Simulation summary

formula  system  functional  remark  lower limit of log10 of the uptake rate on H-terminated Si over that on SiO2 (150 °C)  lower limit of log10 of the uptake rate on H-terminated Si over that on SiO2 (250 °C)  upper limit of log10 of the uptake rate on H-terminated Si over that on SiO2 (150 °C)  upper limit of log10 of the uptake rate on H-terminated Si over that on SiO2 (250 °C)
H-passivated Si(100)-2×1 surface (one H per dimer atom) relative to amorphous SiO2 with 4.1 OH groups per nm²  initial uptake of bis(cyclopentadienyl)dihydridomolybdenum with no inhibitor, gas-phase precursor at a pressure of 10 Pa  transition-state theory on rev-vdW-DF2//r2SCAN+rVV10 (no better than guessing on published processes)  this method missed its lab check on sticking probabilities; first steps on ideal surfaces, not a film's selectivity; one patch of a glass that a learned potential made; the limits are for a further step that takes 1 s or no time; the slab has a lower form; this approach missed its lab check on selectivity; uptake on H-terminated Si is rough; uptake on SiO2 may be too high  -11.8  -9.5  -8.8  -7.1